Calculated properties

Task: estimate the ωB97M-V//ωB97X-D3(BJ) result for the gas-phase dissociative ionization e⁻ + TiCl3(NMe2) → TiCl2(NMe2)⁺ + Cl + 2 e⁻ (remark: not checked against measurements).
Answer: thermochemical threshold energy at 0 K 11.71 eV

Task: estimate the ωB97M-V//PBE0-D3(BJ) result for the gas-phase reaction SnMe3(NC4H8) → SnMe3 + NC4H8 (NC4H8: pyrrolidino) (remark: not checked against measurements).
Answer: bond dissociation enthalpy at 298 K 260.4 kJ/mol, Gibbs energy of reaction at 298 K and 1 bar 207 kJ/mol, Gibbs energy of reaction at 500 K and 1 bar 168 kJ/mol and Gibbs energy of reaction at 700 K and 1 bar 130 kJ/mol

Task: estimate the r2SCAN+rVV10 result for the reaction O-H* + RuCp2 → O-Ru(C5H5)* + CpH (RuCp2 = bis(cyclopentadienyl)ruthenium) at a full inhibitor layer of (dimethylamino)trimethylsilane (bound by SiMe3(NMe2) + H* → SiC3H9* + C2H7N; 0.7 per nm²) on methylated amorphous SiO2 (a model of SiOCH), with 2.8 Si-CH3 and 1.4 OH per nm² (1.45 nm² cell) (remark: one patch of a glass that a learned potential made; the slab may have a lower form).
Answer: reacting H-C distance at the transition state 1.34 Å, reacting Ru-O distance at the transition state 2.12 Å, reacting O-H distance at the transition state 1.26 Å, reacting Ru-C distance at the transition state (shortest of 5) 2.17 Å and reacting Ru-C distance at the transition state (longest of 5) 3.08 Å

Task: estimate the HSE06-D3(BJ)//r2SCAN+rVV10 result for the reaction SiH3CH3(g) + H* → SiH2CH3* + H2(g) (exchange with a surface group; the two bonds swap partners) at a surface Ge atom next to Si on H-covered Si(001)-2×1 (2.36 nm² cell) (remark: not checked against measurements).
Answer: adsorption energy before reaction (negative if bound) -0.35 eV and reaction energy (from the separated reactants to the separated products) -0.44 eV

Task: estimate the DFT-r2SCAN result for a freestanding 1.88 nm (110) film of Nb (Im3̄m) (8 atomic layers thick, [11̄1̄] transport at 300 K, states projected onto atom-centered spheres).
Answer: share of the ballistic conductance (layer 1 from the top) 13.0 %, share of the ballistic conductance (layer 2 from the top) 10.2 %, share of the ballistic conductance (layer 3 from the top) 13.0 % and share of the ballistic conductance (layer 4 from the top) 13.8 %

Q: What does ωB97M-V//ωB97X-D3(BJ) give for the gas-phase dissociation GaH2(NH2)⁻ → GaH2⁻ + NH2 (remark: not checked against measurements; the ion is at best metastable)?
A: The dissociation energy at 0 K is 2.60 eV.

Task: estimate the DFT-r2SCAN result for a Ga atom (bonded to 4 O; 3.55 Å from the defect) (the lower in shift of 2 such) at an O vacancy holding two H (charge +2; as one H on metal and a hydroxyl; the missing O was bonded to 3 Ga; nearest metals Ga at 1.6 Å, Ga at 2.0 Å, Ga at 2.3 Å, Zn at 3.1 Å and Ga at 3.2 Å) in amorphous Ga-Zn oxide (Ga:Zn = 2:1) (remark: not checked against measurements; a learned potential made the glass; without the cell's charged background, about 0.2 eV higher per unit of positive charge; with the core hole its sign may differ).
Answer: initial-state Ga 1s binding-energy shift (relative to its element's mean in the defect-free film) 0.17 eV and initial-state Ga 1s binding-energy shift (relative to the same atom without the defect) 0.35 eV

Task: estimate the r2SCAN on r2SCAN+rVV10 geometries result for the reaction Si-O + H2O → Si-OH + H-O of one molecule with one Si-O bond in F-doped silicon oxide (SiOF) with 7 at.% F (amorphous Si₃₆F₈O₆₈ model) (single site selected for low ETS, d(Si–O) = 1.62 Å, θ(Si–O–Si) = 135°, attacked Si bonded to 1 F + 3 O, leaving O to 2 Si) (remark: the same calculation in r2SCAN+rVV10 missed its lab check on reaction energies; the glass is a bond-switching model).
Answer: reaction energy (from the free gas and the empty glass, negative if favourable) -0.19 eV

Q: What does RPBE//r2SCAN+rVV10 give for the reaction Zr(NMe2)4 → Zr(NMe2)3* + NMe2* (Zr(NMe2)4 = tetrakis(dimethylamido)zirconium) on clean W(110) surface (1.13 nm² supercell) (remark: not checked against measurements)?
A: The reaction energy (from the separated reactants to the adsorbed products) is -0.59 eV.

Q: What does r2SCAN+rVV10 give for polar orthorhombic (Pca21) ZrO2 with La on 3.12% of the cation sites and Nb on 3.12% of the cation sites (stress-free, one quasi-random Zr30LaNbO64 cell, uniform polarization reversal through the tetragonal structure)?
A: The volume per cation site (at the transition state) is 34.32 Å³ and the calculated band gap (at the transition state) is 3.75 eV.

Task: estimate the r2SCAN+rVV10 result for the reaction 1/2 Br2(g) → Br(surface) on iridium (111) surface, bare before adsorption, with 5.2 × 10¹⁴ Br atoms/cm² adsorbed (0.76 nm² surface cell) (remark: this method missed its lab check).
Answer: mean reaction energy (from zero up to this coverage) -1.99 eV and mean reaction energy (from 3.9 per nm² up to this coverage) -1.89 eV

Task: estimate the B2GP-PLYP-D3(BJ)//ωB97X-D3(BJ) result for the gas-phase dissociative ionization e⁻ + TaCl4(NMe2) → TaCl4⁺ + NMe2 + 2 e⁻ (remark: not checked against measurements).
Answer: thermochemical threshold energy at 0 K 10.49 eV

Q: What does transition-state theory on RPBE with r2SCAN+rVV10's prefactor give for an Cu adatom at a close-packed step on Cu(100) with Ag at alternate step-edge sites (remark: the same calculation in r2SCAN+rVV10 missed its lab check on barriers; the adatom is metastable, as it's lower once it enters or rearranges the surface; the added element's arrangement is assumed)?
A: The rate per path of hopping on the terrace (25 °C) is 11000 s⁻¹, the rate per path of hopping on the terrace (100 °C) is 560000 s⁻¹, the rate per path of hopping on the terrace (250 °C) is 5.1e+07 s⁻¹ and the rate per path of hopping on the terrace (400 °C) is 6.1e+08 s⁻¹.

Q: What does r2SCAN on r2SCAN+rVV10 geometries give for the reaction Si-H + HBr → Si-Br + H2 of one molecule with one Si-H bond in hydrogenated amorphous silicon carbonitride (SiCN:H) with 39% H (modelled as Si36N22C28H54) (at one 1.47 Å bond picked as typical, with the attacked Si bonded to 1 H and 3 N, and the leaving H to 1 Si) (remark: barely checked against measurements; the glass is a bond-switching model; probably about 0.2 eV too low, to judge by coupled cluster on molecules)?
A: The transition-state energy (relative to the free gas and the empty glass) is 1.21 eV and the activation barrier (from the molecule's lowest state beside the bond) is 1.46 eV.

Task: estimate the DFT-r2SCAN result for migration of the H interstitial in W₂C (P3̄1m) (H surrounded by 4 W and 3 C at the rate-determining saddle point for three-dimensional diffusion) (remark: rough, from a coarse k-mesh).
Answer: relaxation volume 2.4 Å³

Q: What does r2SCAN + T-matrix and Boltzmann transport give for the point defect Sb_Al in AlN (defects of charge -2 at 1×10²⁰ cm⁻³, no scattering by free electrons or holes, mean over crystal directions) (remark: this method missed its lab check on dopants that give free carriers; the defect's scattering is probably a little low)?
A: The lattice thermal conductivity at 300 K (with only the defect's force-constant change) is 111 W/(m K).